When Au<sub>2</sub>AgPd<sub>5</sub> [Pbam] is calculated with r2SCAN meta-GGA, the mean Bader atomic volume of palladium is 15.3 Å3, the mean Bader atomic volume of silver is 14.8 Å3 and the mean Bader atomic volume of gold is 17.5 Å3.
When BiBa<sub>6</sub>Sb<sub>2</sub>P [P2<sub>1</sub>/c] is calculated with r²SCAN+rVV10, the mean Bader atomic volume of barium is 34.7 Å3, the mean Bader atomic volume of bismuth is 63.9 Å3, the mean Bader atomic volume of antimony is 68.0 Å3 and the mean Bader atomic volume of phosphorus is 45.5 Å3.
We ran r2SCAN meta-GGA on Ti4InSbN2 [P-6m2] and found that its mean Bader atomic volume of titanium is 10.1 Å3, its mean Bader atomic volume of indium is 26.3 Å3, its mean Bader atomic volume of antimony is 25.0 Å3 and its mean Bader atomic volume of nitrogen is 12.2 Å3.
We ran r²SCAN+U on Cu<sub>5</sub>Ba<sub>2</sub>F<sub>14</sub> [C2/c] and found that its mean Bader atomic volume of barium is 23.2 Å3, its mean Bader atomic volume of copper is 9.1 Å3 and its mean Bader atomic volume of fluorine is 13.2 Å3.
We ran r2SCAN meta-GGA on CuIr<sub>3</sub>La<sub>2</sub>Si<sub>4</sub> [P-4m2] and found that its mean Bader atomic volume of lanthanum is 19.6 Å3, its mean Bader atomic volume of iridium is 23.8 Å3, its mean Bader atomic volume of copper is 13.9 Å3 and its mean Bader atomic volume of silicon is 12.9 Å3.
We ran r2SCAN meta-GGA on GaLaBaO<sub>4</sub> [P2<sub>1</sub>/m] and found that its mean Bader atomic volume of barium is 25.6 Å3, its mean Bader atomic volume of lanthanum is 18.6 Å3, its mean Bader atomic volume of gallium is 8.7 Å3 and its mean Bader atomic volume of oxygen is 16.6 Å3.
We ran r2SCAN meta-GGA on NaSnCO<sub>7</sub>P [P2<sub>1</sub>/m] and found that its mean Bader atomic volume of sodium is 10.0 Å3, its mean Bader atomic volume of tin is 10.0 Å3, its mean Bader atomic volume of carbon is 3.4 Å3, its mean Bader atomic volume of phosphorus is 2.7 Å3 and its mean Bader atomic volume of oxygen is 16.8 Å3.
When MoNbHf [Imma] is calculated with r2SCAN meta-GGA, the mean Bader atomic volume of hafnium is 16.2 Å3, the mean Bader atomic volume of niobium is 18.7 Å3 and the mean Bader atomic volume of molybdenum is 21.5 Å3.
We ran r2SCAN meta-GGA on La2FeC2 [Pnma] and found that its mean Bader atomic volume of lanthanum is 22.3 Å3, its mean Bader atomic volume of iron is 13.5 Å3 and its mean Bader atomic volume of carbon is 15.7 Å3.
We ran r2SCAN meta-GGA on SnZn<sub>4</sub>Au<sub>4</sub> [I4/m] and found that its mean Bader atomic volume of gold is 21.6 Å3, its mean Bader atomic volume of zinc is 12.4 Å3 and its mean Bader atomic volume of tin is 21.6 Å3.
We ran r²SCAN+rVV10 on C<sub>13</sub>H<sub>16</sub>Ru [P-1] and found that its mean Bader atomic volume of ruthenium is 17.0 Å3, its mean Bader atomic volume of carbon is 9.7 Å3 and its mean Bader atomic volume of hydrogen is 6.4 Å3.
When V<sub>3</sub>Ca<sub>5</sub>O<sub>13</sub> [P6<sub>3</sub>/m] is calculated with r2SCAN meta-GGA, the mean Bader atomic volume of calcium is 12.2 Å3, the mean Bader atomic volume of vanadium is 7.4 Å3 and the mean Bader atomic volume of oxygen is 15.9 Å3.
We ran r2SCAN meta-GGA on ErCuW2O8 [P2/c] and found that its mean Bader atomic volume of erbium is 12.6 Å3, its mean Bader atomic volume of copper is 11.0 Å3, its mean Bader atomic volume of tungsten is 9.1 Å3 and its mean Bader atomic volume of oxygen is 12.8 Å3.
We ran r2SCAN meta-GGA on SnZnRu<sub>2</sub>Sc<sub>4</sub> [R-3m] and found that its mean Bader atomic volume of scandium is 11.0 Å3, its mean Bader atomic volume of ruthenium is 27.1 Å3, its mean Bader atomic volume of zinc is 19.8 Å3 and its mean Bader atomic volume of tin is 26.9 Å3.
When beta-copper pyrophosphate is calculated with r²SCAN+U, the mean Bader atomic volume of copper is 10.0 Å3, the mean Bader atomic volume of phosphorus is 2.7 Å3 and the mean Bader atomic volume of oxygen is 13.6 Å3.
We ran r2SCAN meta-GGA on RuMg<sub>7</sub>Y<sub>3</sub> [P6<sub>3</sub>/mmc] and found that its mean Bader atomic volume of yttrium is 20.0 Å3, its mean Bader atomic volume of magnesium is 25.8 Å3 and its mean Bader atomic volume of ruthenium is 32.2 Å3.